At the r2SCAN+rVV10 level, the band of the symmetric C-H stretch of CH3 bonded to O (the lower in wavenumber of 2 such; one mode per cell) at the reacting site after the step O-H* + O-Hf(OMe)3* → (O)2Hf(OMe)2* + MeOH (earlier: Hf(OMe)4 monomer binds at O-H and loses OMe as MeOH) on amorphous SiO₂ surface carrying 4.1 × 10¹⁴ OH/cm² (cell area 1.5 nm²) (remark: one small patch, and a learned potential made the glass; the product may have lower forms) shows a mean length of the stretching bonds of 1.101 Å and a Cartesian force constant between the bond's two atoms (along the bond) of 27.7 eV/Å².